DFT results

Y₄AsS₂ (space group C2/m) by DFT (r2SCAN) -> reflectance at 450 nm 31 %, reflectance at 550 nm 34 %, reflectance at 633 nm 41 %, reflectance at 650 nm 40 %
SrNi2RhGa4 (space group R-3m) by DFT (r2SCAN) -> reflectance at 450 nm 42 %, reflectance at 550 nm 50 %, reflectance at 633 nm 56 %, reflectance at 650 nm 57 %